Compound; Space group; System; Method; Result
Mg3PdGa2Al3; P-62m; -; SevenNet-0 (machine-learned potential); lowest q = 0 optical phonon frequency ν_opt (minus sign if imaginary) 80.62 cm⁻¹
YZnNS; R-3m; -; rVV10; lowest q = 0 optical phonon frequency ν_opt (minus sign if imaginary) 49.60 cm⁻¹
InGaPSb; R3m; +3.6% uniaxial strain along [0001], other dimensions held; r2SCAN meta-GGA; lowest q = 0 optical phonon frequency ν_opt (minus sign if imaginary) 36.97 cm⁻¹
Cu2CdSnSeTe3; Cm; +1.5% [010] uniaxial strain; DFT (PBEsol); lowest q = 0 optical phonon frequency ν_opt (minus sign if imaginary) 42.10 cm⁻¹
Nb2Zn; P4/nmm; -; MACE-MPA-0 (machine-learned potential); lowest q = 0 optical phonon frequency ν_opt (minus sign if imaginary) 69.05 cm⁻¹
Zr2Cr3Ir; R-3m; constrained to the Zr2V3Ir lattice; r2SCAN meta-GGA; lowest q = 0 optical phonon frequency ν_opt (minus sign if imaginary) 91.23 cm⁻¹
RhAsSe; Pca21; -; r2SCAN meta-GGA; "lowest q = 0 optical phonon frequency ν_opt (minus sign if imaginary) 128.3 cm⁻¹; average κ_L at room temperature 23.30 W/m-K; Tr(κ_L)/3 at room temperature with zero isotopic mass variance 25.03 W/m-K"
NbTiMo4; Cmmm; -; DFT (PBEsol); lowest q = 0 optical phonon frequency ν_opt (minus sign if imaginary) 191.5 cm⁻¹
Sr2Ca2Mg2AsP3; Cm; under +1.5% shear between [001] and [010]; MACE-MPA-0 (machine-learned potential); lowest q = 0 optical phonon frequency ν_opt (minus sign if imaginary) 70.19 cm⁻¹
CdHg3STe3; Amm2; -0.8% biaxial strain in the (001) plane; DFT (PBEsol); lowest q = 0 optical phonon frequency ν_opt (minus sign if imaginary) 13.25 cm⁻¹
MnP-type tungsten phosphide; Pnma; +2% (010) biaxial strain; r2SCAN meta-GGA; lowest q = 0 optical phonon frequency ν_opt (minus sign if imaginary) 111.9 cm⁻¹
BaMn2Sn2; I4/mmm; +2.25% shear strain between [100] and [001]; r2SCAN meta-GGA; lowest q = 0 optical phonon frequency ν_opt (minus sign if imaginary) 41.10 cm⁻¹
Zr2MoPd; P4/mmm; -; MACE-MPA-0 (machine-learned potential); lowest q = 0 optical phonon frequency ν_opt (minus sign if imaginary) 101.3 cm⁻¹
YTi2TaO8; I-4m2; -; r2SCAN meta-GGA; "lowest q = 0 optical phonon frequency ν_opt (minus sign if imaginary) 105.2 cm⁻¹; average κ_L at room temperature 3.210 W/m-K; 300 K lattice thermal conductivity (LTC) transverse to the c axis 3.082 W/m-K; c-axis phonon thermal conductivity κ_ph at room temperature 3.467 W/m-K; Tr(κ_L)/3 at room temperature with zero isotopic mass variance 3.212 W/m-K"
Y3InN; Pm-3m; constrained to the Sc3InN lattice; r2SCAN meta-GGA; lowest q = 0 optical phonon frequency ν_opt (minus sign if imaginary) 161.3 cm⁻¹
Na2MgI4; I4/mmm; -; BLYP; "lowest q = 0 optical phonon frequency ν_opt (minus sign if imaginary) -69.71 cm⁻¹; average high-frequency dielectric constant 3.337; directionally averaged long-wavelength refractive index 1.827; optical birefringence (extraordinary minus ordinary) -0.016"